Computed values

Q: What does r2SCAN+SOC give for the (001) face of VLaO4 (I4_1/a) (11.9 Å film)?
A: The electron affinity is 3.66 eV.

Q: What does PET-MAD-S 1.6 (machine-learned potential) give for Cu12AlTi3 (Fmm2)?
A: The bulk modulus is 137 GPa.

Task: estimate the HSEsol+SOC result for the (11-20) face of Sc2PBi (P6_3/mmc) (3.8 Å film) (remark: doubtful: this k-mesh is coarse for a metal).
Answer: ionization energy 5.65 eV

Q: What does r2SCAN give for Ti4Si5Ge3 (Cm)?
A: The elastic Debye temperature is 595.0 K.